Computed values

YNb2O5N in P1 / HSE06 / formation enthalpy -2.75 eV per atom
BaCuScSe3 in Cmcm / r²SCAN+rVV10 / crystallographic density Dx 5.63 g/cm^3 / energy above the convex hull of competing phases -57 meV atom⁻¹ / atomization energy per atom 4.86 eV per atom
Ga2SiS in I-42d, P substitutional on S / r²SCAN, against HSE06's band edges / acceptor level above the VBM 0.15 eV / deepest defect level measured from the nearest band edge 0.15 eV
Y(NO3)3 in P21/c / r²SCAN+rVV10 / crystallographic density Dx 2.88 g/cm^3 / energy above the convex hull of competing phases -96 meV atom⁻¹ / atomization energy per atom 4.50 eV per atom
B1 strontium oxide / HSE06 / HSE06 conduction-band complexity factor 3.5 / me* (HSE06, lightest direction) 0.52 mₑ / effective mass m* of electrons along the axis of largest mass from the HSE06 hybrid functional 0.52 mₑ / assured HSE06 conduction-band complexity factor 3.5 / assured conduction-band density of states effective mass at the HSE06 level 1.19 mₑ / smallest vertical energy difference, up to 5 eV, between the electron band and the next band near the conduction band edge in HSE06 4.46 eV
Zr2Te (zirconium telluride) in Pnma / r2SCAN / cell volume per atom 23.0 Å³/atom
intermetallic Zr3Tc in Immm / r²SCAN, harmonic / r2SCAN frequency of the lowest optical mode at Γ (negative values denote imaginary frequencies) 90 cm-1 / r2SCAN maximum zone-center phonon frequency without the nonanalytic correction 204 cm-1 / lowest cell-doubling phonon frequency (r2SCAN, negative if imaginary) 58 cm-1 / most negative vibrational frequency with the r2SCAN meta-GGA (0 if all frequencies are real) 0 cm-1 / phonon cutoff frequency from r2SCAN 216 cm-1 / average phonon frequency ⟨ω⟩ calculated with r2SCAN 146 cm-1
PaFeSb2 in P4/nmm / r²SCAN+rVV10 / rigidity modulus 50 GPa / Young's modulus E 127 GPa
2H-molybdenum disulphide / r²SCAN+D4 / computed Eg 1.05 eV
NiRhAs (nickel rhodium arsenide) in Pnma, (210) surface plane, no spin / r2SCAN / workfunction 4.92 eV
tetragonal trirutile CrTa2O6, (110) surface plane / r²SCAN+rVV10 (remark: the crystal distorts in a learned potential) / electron affinity Eea calculated with a semilocal XC functional 4.29 eV / ionization potential (semilocal DFT) 4.57 eV
intermetallic Hf4NiGa in P4/mcc / r2SCAN / formation enthalpy -0.38 eV per atom